Computed values

Crystal  Space group  Case  Theory  Remark  Result
CsClF₂  No. 12  -  DFT (PBEsol)  doubtful  directionally averaged hole effective mass (harmonic mean) 5.403 m₀
BiSb₃W₂O₁₂  No. 8  -  DFT (r2SCAN)  doubtful  directionally averaged hole effective mass (harmonic mean) 3.101 m₀
ZrSnSe₄  No. 36  -  r2SCAN+D3(BJ)  -  directionally averaged hole effective mass (harmonic mean) 0.474 m₀
NaGeP  No. 186  -  DFT (PBEsol)  -  directionally averaged hole effective mass (harmonic mean) 0.435 m₀; isotropic shear modulus μ (Hill approximation) 28.06 GPa; Young's modulus (Voigt–Reuss–Hill average) 69.01 GPa; elastic stiffness c11 109.4 GPa; elastic stiffness c12 23.02 GPa
Zn5Cd3S2Se4Te2  Cm  -  vdW-DF3-opt1  doubtful: the gap is so narrow that the bands may be inverted  directionally averaged hole effective mass (harmonic mean) 0.132 m₀
InGa₃Al₈As₁₂  No. 8  -  PBEsol+D3(BJ)  -  directionally averaged hole effective mass (harmonic mean) 0.191 m₀
Tl₃AgH₄  No. 44  -  LAK  doubtful  directionally averaged hole effective mass (harmonic mean) 0.449 m₀
Zr₄S₇Se  No. 8  atomically thin sheet, 1L  rVV10  -  directionally averaged hole effective mass (harmonic mean) 0.258 m₀